crystal	symmetry	case	functional	remark	result
trigonal Sc2O	No. 164	(0001) facet	DFT-r2SCAN	-	specific surface energy 1.41 J/m2
DyCd2	P6/mmm	(0001) surface	DFT-r2SCAN	-	specific surface energy 1.08 J/m2
monoclinic Sc4GeTe3	No. 13	-	anisotropic Eliashberg theory in r2SCAN	-	anisotropic Eliashberg T_c (r2SCAN) 0.0 K
orthorhombic BiInO4	No. 65	-	DFT-HSE06	-	computed minimum direct band gap 0.94 eV; density 8.12 g/cm3; E_compound − E_competing phases 55 meV per atom
monoclinic AuNb2Se6	No. 12	-	r2SCAN+rVV10	-	ΔH_f -0.69 eV per atom
wurtzite lanthanum nitride	-	-	G0W0@r2SCAN (with r2SCAN's spin-orbit coupling added)	-	computed smallest direct gap from G0W0 with spin-orbit coupling 2.54 eV; computed energy of the minimum direct gap above E_g in G₀W₀ with SO coupling 0.11 eV
Ag2HgSiO4	Fmm2	-	DFT-r2SCAN	-	net magnetic moment μ 0.00 μB per atom
monoclinic Hf8C3N2	No. 12	-	DFT-r2SCAN	-	average volume per atom 14.8 A^3/atom
HoPO4	I41/amd	-	the Bethe-Salpeter equation for an X-ray absorption spectrum (on r2SCAN's bands)	-	BSE absorption cross-section at the first P K-edge peak 0.76 Mb
tetragonal Y5Sb4S	No. 87	-	DFT-r2SCAN	-	ΔH_f -1.55 eV per atom
orthorhombic MgGe2Sb2	No. 63	-	r2SCAN+rVV10	-	density 5.58 g/cm3; E_compound − E_competing phases 192 meV per atom; cohesive energy per atom 3.08 eV per atom; total density of states (TDOS) at E_F 0.21 per eV per atom
monoclinic InTeS	No. 14	-	strained cells' stresses (r2SCAN+rVV10)	-	longitudinal (P-wave) modulus fed into AMSET 59 GPa
Mg3VO4	Pm-3m	-	r2SCAN+U	-	maximum local magnetic moment 2.19 Bohr magnetons; magnetic polarization J 0.00 T; FM stabilisation energy against the most favourable competing order -107 meV per magnetic atom
orthorhombic Ho2Rh3Sn5	No. 36	-	DFT-r2SCAN	-	r2SCAN superconducting coherence length in the clean limit 3455 nm; r2SCAN London penetration depth λ_L in the clean limit 71 nm; r2SCAN-calculated λ × mean-squared phonon energy 69 meV²; logarithmic average phonon frequency ω_log in r2SCAN 10.9 meV
orthorhombic MgNb3N4	No. 65	-	DFT-r2SCAN	-	shear elastic modulus 150 GPa; Young's modulus 383 GPa
rhombohedral La3O3Se	No. 148	-	Meep, on r2SCAN+rVV10 with the gap of HSE06	-	ER of the wire-grid polarizer (WGP) at 193 nm 40.3 dB; transmittance of the wire-grid polariser at a wavelength of 193 nm 26 %
rhombohedral Ni3RhGa4	No. 146	-	DFT-r2SCAN	-	net magnetic moment μ 0.00 μB per atom
ScPt2Si	Cmcm	-	DFT-r2SCAN	-	average volume per atom 15.9 A^3/atom
monoclinic CuMg2InSe4	No. 8	-	r2SCAN+rVV10	-	net magnetic moment μ 0.00 μB per atom
Ca3MoO6	P21/c	-	r2SCANh	without LO-TO splitting	top zone-centre optical mode 799 1/cm
orthorhombic Zr3Cu4Si4	No. 71	-	DFT-r2SCAN	-	room-temperature resistivity 45.8 μΩ cm
orthorhombic Ta4NbB6	No. 65	(101) facet	DFT-r2SCAN	-	electron work function 4.32 eV
monoclinic Ag2Al2Se3S	No. 5	-	DFT-HSE06	-	computed VBM–CBM gap 2.49 eV
hexagonal Lu6PtBi2	No. 189	-	DFT-r2SCAN	-	maximum local magnetic moment 0.27 Bohr magnetons; magnetic polarization J 0.18 T; spin polarization ratio at the Fermi energy (absolute value) 9 %; FM stabilisation energy against the most favourable competing order 4 meV per magnetic atom
Mg3(BO3)2	Pnnm	-	HSE06, without spin-orbit coupling	-	computed absorber energy bandgap (E_g) in the photodiode 7.27 eV
orthorhombic LaCo2AsN	No. 63	(112) facet	DFT-r2SCAN	-	specific surface energy 0.95 J/m2
CaSb3	P-1	-	DFT-r2SCAN	-	shear elastic modulus 22 GPa; Young's modulus 54 GPa
tetragonal Ca2HoZn3	No. 123	-	DFT-r2SCAN	-	average volume per atom 23.4 A^3/atom
triclinic NiV11O18	No. 1	-	DFT-r2SCAN	the magnetic order is undecided	net magnetic moment μ 0.63 μB per atom
tetragonal CaMnPF	No. 129	(001) facet	DFT-r2SCAN	may be polar	specific surface energy 1.10 J/m2
tetragonal MnPd5S	No. 123	-	DFT-r2SCAN	-	shear elastic modulus 50 GPa; Young's modulus 135 GPa
CsO3	P21/c	-	r2SCAN+U with independent particles and r2SCAN+U's gap, where absorption reaches 1 per μm	by direct transitions alone, 0.11 eV above the indirect gap	E(α = 1 μm⁻¹) 1.76 eV